Simulation summary

formula; space group; case; experiment; functional; remark; result
Br2 Hg1 O2 Sr2; C2/m, #12; neutral Sr vacancy (V_Sr), 28-atom simulation cell; -; HSE06; -; "mean outward shift of the defect site's first shell of neighbours 0.292 Å; largest shift of a host atom 0.339 Å"
Cs1 O8 P2 Ta1; C2/m, #12; O-site Cl (Cl_O) (site 2 of 3), 1 out of 24; -; HISS; -; "theoretical widest gap near the Fermi level 5.082 eV; theoretical gap between filled and empty levels 0.231 eV; net spin moment of the cell 1 μB; largest spin moment on one atom 0.241 μB"
CaV3Sb4; Fmmm; Nb substituting for V (site 1 of 2), 1 in 12; -; r2SCAN+SOC; -; density of states within about 0.4 eV of the Fermi level 0.746 states/eV per atom
CrPS4; C2/m; sheet, 2 layers; -; r2SCAN+rVV10; -; "mean distance to the nearest neighbour 2.099 Å; height between the outermost atoms 9.875 Å; mean spacing of the layers 6.179 Å"
H3 Li1 S2; C2/m, #12; -; -; PBEsol+D3; doubtful: it includes the strain energy of another functional's geometry; formation energy -0.56 eV/atom
BaAgCrTe3 (barium silver chromium telluride); P21/m, #11; -; -; AK13; -; "theoretical widest gap near the Fermi level 0.484 eV; theoretical gap between filled and empty levels 0.216 eV"
In4GaN5 (indium gallium nitride); R3m, #160; N-site Sb (Sb_N) (site 5 of 5), 1 out of 15; -; rev-vdW-DF2; doubtful: it includes the strain energy of another functional's geometry; substitution energy 3.59 eV
In2Ga2AlAs5 (indium gallium aluminum arsenide); I-4m2, #119; -; -; vdW-DF3-opt1; doubtful: the gap is so narrow that the bands may be crossed or inverted; theoretical band gap 0.07 eV
Ag4 Ba1 S4 Se4 Sn2 Sr1; P2, #3; -; -; SCAN+rVV10; doubtful: it includes the strain energy of another functional's geometry; energy of mixing from BaAg2SnS2Se2 and SrAg2SnS2Se2 in the C2 structure -1.190 meV/atom
Ba3InS4Cl; I4/mcm; neutral O interstitial, 36-atom cell; -; sX-LDA; -; "theoretical widest gap near the Fermi level 3.468 eV; theoretical gap between filled and empty levels 3.468 eV"
S2 Sb1; C2/m, #12; atomically thin sheet, 1-layer; -; HISS; -; theoretical smallest direct gap 3.238 eV
Ti2Pt2Cu2InAl; P-4m2; neutral Ti-on-Al antisite, 32-atom cell; -; SG4; -; density of states within about 0.4 eV of the Fermi level 0.467 states/eV per atom
intermetallic Y3Zn; Cmmm, #65; -; -; HSE06; -; volume 28.8 Å³/atom
C-type Lu2Si2O7; -; Si-site Li (Li_Si), 1 out of 6; -; MGGAC; -; "net spin moment of the cell 3.001 μB; largest spin moment on one atom 0.708 μB"
L12 MnPt3; Pm-3m; -; ordered moment = 3.6 μB (Cu3Au type, for Mn, 77 K, neutron diffraction and magnetization); TASK; -; "density of states within about 0.4 eV of the Fermi level 0.643 states/eV per atom; spin polarisation near the Fermi level 10.64 %; largest spin moment on one atom 4.209 μB"
Ti2GaN; P63/mmc; Ta substituting for Ti, 1 in 16; -; HSE06; -; density of states within about 0.4 eV of the Fermi level 0.306 states/eV per atom
Mn2PtNi9; P-3m1; -; -; PBEsol; -; magnetic moment 0.98 μB/atom
intermetallic WCo3Ni4; I4/mmm, #139; Co-site Fe (Fe_Co) (next to 4 Co and 8 Ni), 1 out of 12; -; r2SCAN+rVV10; -; "density of states within about 0.4 eV of the Fermi level 0.777 states/eV per atom; spin polarisation near the Fermi level -41.40 %; net spin moment of the cell 27.42 μB; largest spin moment on one atom 3.186 μB"
HfWSi (hafnium tungsten silicide); Pnma, #62; W-site Ni (Ni_W), 1 out of 8; -; r2SCAN; -; "lattice constant a 6.873 Å; lattice constant b 3.517 Å; lattice constant c 8.080 Å; mean distance from the doped site to its 6 nearest neighbours 2.605 Å; change in volume per atom -0.997 %"
Nb2WSi6 (niobium tungsten silicide); C222, #21; -; -; r2SCAN; -; "lattice constant a 4.719 Å; lattice constant b 8.250 Å; lattice constant c 6.531 Å; density 7.030 g/cm³; mean distance to the nearest neighbour 2.550 Å; mean distance from Si to its 14 nearest neighbours 2.826 Å"
SrCuO2; Cmcm; Ca substituting for Sr, 1 in 8; -; SevenNet-l3i5 (machine-learned potential); -; substitution energy -0.03 eV
Ti5Ru6As (titanium ruthenium arsenide); Immm, #71; -; -; MACE-MPA-0 (machine-learned potential); -; volume 14.3 Å³/atom
intermetallic Pd2Au7CuSn6; Pm, #6; Au-site Ag (Ag_Au) (site 5 of 7), 14.3% Ag substitution; -; r2SCAN+D3(BJ); doubtful: the cells may differ in a second way, such as a distortion that only some of them made, so their differences needn't come from the stated change; density of states within about 0.4 eV of the Fermi level 0.335 states/eV per atom
HfGe (hafnium germanide); Cmcm, #63; (100) surface plane, 9.3 Å thick; -; HSE06; doubtful: it includes the strain energy of another functional's geometry; surface energy 2.14 J/m2